| Crystal | Symmetry | Method | Result |
|---|---|---|---|
| InGa3BP5 | R3m | PET-MAD-S 1.6+D3(BJ) (machine-learned potential) | elastic constant C44 44.44 GPa; Poisson's ratio (Hill average) 0.263; Vickers hardness (empirical estimate) 7.543 GPa; longitudinal speed of sound in a polycrystal 6.058 km/s; transverse speed of sound in a polycrystal 3.436 km/s; elastic Debye temperature 424.7 K |
| Cu4As | I4/m | PET-MAD-S 1.6 (machine-learned potential) | elastic constant C44 35.72 GPa; Poisson's ratio (Hill average) 0.379; longitudinal speed of sound in a polycrystal 4.270 km/s; transverse speed of sound in a polycrystal 1.888 km/s; elastic Debye temperature 273.6 K |
| NaIn2BiI6 | R3, No. 146 | MACE-MPA-0 (machine-learned potential) | elastic constant C44 3.68 GPa; Poisson's ratio (Hill average) 0.379 |
| SrRuIrGa2 | I-4m2, No. 119 | PET-OMat-S (machine-learned potential) | elastic constant C44 16.70 GPa; Poisson's ratio (Hill average) 0.339; longitudinal speed of sound in a polycrystal 3.377 km/s; transverse speed of sound in a polycrystal 1.665 km/s; elastic Debye temperature 206.1 K |